First-principles data

With HSE06 on r2SCAN+rVV10 geometries, we obtain for Zr-substituted perovskite CaTiO3 (5 Zr on Ti sites per 8 formula units) (one quasi-random cell, stress-free) (remark: not checked against measurements) a total energy minus the combined energy of 0.375 CaTiO3 and 0.625 CaZrO3, each in the perovskite structure of 68.2 meV per formula unit.